| compound | method | distance to the nearest Pd atom (at the easiest hop's saddle) [Å] | height above the clean surface's outermost atom (at the easiest hop's saddle) [Å] | Bader charge (at the easiest hop's saddle) [e] | magnitude of its Hirshfeld spin moment (at the easiest hop's saddle) [μB] |
|---|---|---|---|---|---|
| Na_1 on Pd(100) | PBEsol | 2.78 | 2.36 | 0.83 | 0.00 |